Computed values

crystal	case	method	remark	r(O-Hf) [Å]	O(surface)-Mo(adsorbate) bond distance [Å]
a-HfO2 (6.7 OH/nm²)	surface O atom (bonded to Hf, and to Mo of the adsorbate; 0.8 Å below the adsorbate-free surface's top heavy atom) beside intact adsorbed MoF6, areal coverage of 0.84 per square nanometer	r2SCAN+rVV10	one small patch, and a learned potential made the glass; partly dissociated, with a bond stretched by over 18%; a bond of the surface opens	2.30	1.73